Simulation summary

NbAs2 (space group C2/m), (100) surface, 16.2 Å film / DFT (PBEsol) / work function Φ: 4.69 eV
Ag5HgSn2 (space group Pm, #6), cadmium substituting for tin (site 1 of 2), 1 in every 8 substituted / DFT-LDA / N(E) within ~0.4 eV of E_F: 0.261 states/eV per atom
platinum(IV) selenide, sheet / DFT (PBEsol) / E_vac − E_VBM: 5.72 eV
Al2SeS (space group P3m1, #156) / PBE+D3(BJ) / formation enthalpy: -0.78 eV per atom
Cd5Se2Te3 (space group Cm, #8), (010) face, 4.6 Å thick / DFT (PBE) / mean distance to the closest neighbouring atom: 2.671 Å / z_max − z_min of the slab's atomic positions: 3.040 Å / minimum atomic pair distance r_min: 2.604 Å
cuprite-type disilver oxide, (111) face, 8.1 Å thick / hybrid DFT (HSE06) / computed band-gap energy: 1.59 eV; vs experimental value: bulk Ag2O (Pn-3m): band gap = 1.2 eV (300 K)
TiNbSi4 (space group Amm2, #38), (010) face, 7.1 Å thick / DFT (PBE) / surface formation energy: 1.80 J/m²
SrSnN2 (space group P4/nmm), (100) surface, 8.0 Å film / HSE03 / computed direct band gap: 0.971 eV